When the CHC + O → C2 + OH reaction with all species adsorbed on Rh(100) is calculated with r²SCAN+rVV10//rev-vdW-DF2 (remark: not checked against measurements), the energy change of the surface reaction, each species adsorbed on its own is 0.76 eV.

When an O atom (neighbours Zn at 1.95 Å (which has 4 O), Zn at 1.97 Å (4 O), In at 2.13 Å (6 O), In at 2.21 Å (6 O)) in a-In–Ga–Zn–O with cation ratio In:Ga:Zn = 2:1:1 (defect-free, melt-quenched sample 5, broadened by 1 eV, energy scale aligned to the experimental peak of ZnO) is calculated with r²SCAN with a full core hole (remark: not checked against measurements; a learned potential made the glass), the maximum cross-section σ_max of the 1st of 2 O K-edge absorption peaks is 1.10 Mb and the O K-edge absorption cross section at the 2nd of 2 peaks is 0.92 Mb.

When V_Si near the nitrided SiO2/4H-SiC interface on the polar faces (6.4 Å into the 4H-SiC from interface 2, the C face, (000-1), of 4H-SiC against nitrided SiO2, at a site bonded to 4 C) is calculated with HSE (remark: one site in one model; this method missed its lab check), the isotropic hyperfine constant a_iso for C-13 on the atom carrying the most spin, charge state -1 is 42.4 MHz.

When interstitial F at the Σ9 (221)[1-10] symmetric tilt grain boundary in fluorite CoSi2 (most stable interstitial site that displaces no host atom, one solute atom per 1.27 nm²) is calculated with r²SCAN (remark: not checked against measurements; the two sides sheared, so it depends on the coverage), the segregation energy from its most stable form, which pushes one Co off its site into an interstice, in bulk CoSi2 (negative if bound) is -0.35 eV.

We ran CCSD(T)//ωB97X-D3(BJ) on the gas-phase dissociative electron attachment e⁻ + MoCpCl2 → MoCpCl + Cl⁻ (remark: not checked against measurements) and found that its 0 K thermochemical limit for the reaction is 0.31 eV.

We ran r²SCAN+rVV10//rev-vdW-DF2 on the elementary step HI* → H* + I* on F/Ir(111) (F precoverage 13.6 nm⁻²) (periodic surface cell of 1.03 square nanometres) (remark: the same calculation in rev-vdW-DF2 missed its lab check on clean surfaces' barriers; any barrier to entering the layer is left out) and found that its apparent activation barrier, referenced to the gas-phase reactant is -1.52 eV.

When an O atom (bonded to 2 In and 1 Ga; 2.78 Å from the defect) at an O vacancy (charge 0; the missing O was bonded to 2 In, 1 Ga and 1 Zn; nearest metals In at 1.9 Å, Ga at 2.2 Å, Zn at 2.4 Å, In at 2.8 Å and Ga at 3.5 Å) in amorphous In-Ga-Zn oxide (In:Ga:Zn = 2:3:1) is calculated with HSE06 on r²SCAN geometries (remark: such values missed their lab check; a learned potential made the glass), the ¹⁷O quadrupole coupling constant (C_Q) is 5.29 MHz.

We ran PBEsol on HSE06 geometries on La-site Ge paired with the La vacancy in hexagonal lanthanum oxide [P-3m1] (charge -1, spin 1/2, about C1 symmetry, nucleus: La with 7 O at 2.28 to 2.88 Å, 2.88 Å from the atom with the most spin) (remark: this charge is never the stable one; the isotropic part lacks core polarization) and found that its A_iso(¹³⁹La) is -13.8 MHz and its axial component T of the ¹³⁹La A-tensor (A∥ = a_iso + 2T) is 0.48 MHz.

We ran rev-vdW-DF2 on the elementary step *MoBr → *Mo + *Br on Mo(111) (remark: this method puts whole depositions too far uphill) and found that its energy change of the surface reaction, each species adsorbed on its own is 0.03 eV.

When an enolic acetylacetone molecule adsorbed on a clean GaP(110) slab (molecular adsorbate, areal density 0.80 nm⁻²) is calculated with r²SCAN+rVV10, the shortest bond from adsorbate O to surface Ga is 2.03 Å, the largest O-H bond length change, adsorbed minus free molecule is -0.037 Å, the largest C-O bond length change, adsorbed minus free molecule is 0.024 Å and the largest C-C bond length change, adsorbed minus free molecule is -0.017 Å.

When an O atom (of a hydroxyl; neighbours Ga at 1.87 Å (which has 4 O), In at 2.18 Å (5 O); H at 0.990 Å; 0.99 Å from the defect) at interstitial H (charge +1; as a hydroxyl; nearest metals In at 2.5 Å, Ga at 2.5 Å, Zn at 2.9 Å, In at 2.9 Å and In at 3.1 Å) in a-In–Ga–Zn–O with cation ratio In:Ga:Zn = 5:1:3 (broadening width 1 eV, energies corrected to reproduce the experimental peak in ZnO) is calculated with LAK with a full core hole on r²SCAN geometries (remark: such values missed their lab check; a learned potential made the glass; includes a lasting rearrangement of the glass), the O K-edge XANES onset energy at σ = 0.25 Mb is 533.70 eV, the center of gravity of the O K-edge absorption from 528 to 548 eV is 539.50 eV, the O K-edge XANES peak energy (peak 1 of 3) is 537.6 eV, the O K-edge NEXAFS peak energy (2nd peak out of 3) is 540.2 eV and the photon energy at the 3rd of 3 O K-edge absorption maxima is 542.8 eV.

When an O atom (bonded to 2 In and 2 Zn; to 1 In and 2 Zn without the defect; 2.65 Å from the defect) at interstitial H (charge -1; as H on metal; nearest metals Zn at 1.6 Å, In at 2.0 Å, In at 2.7 Å, Zn at 2.7 Å and Zn at 2.8 Å) in amorphous In-Zn oxide (In:Zn = 1:1) is calculated with r²SCAN (remark: such values missed their lab check; a learned potential made the glass; usually not the lowest form at this charge; includes a lasting rearrangement of the glass), the ¹⁷O quadrupole coupling constant (C_Q) is 2.62 MHz and the quadrupole asymmetry parameter η is 0.81.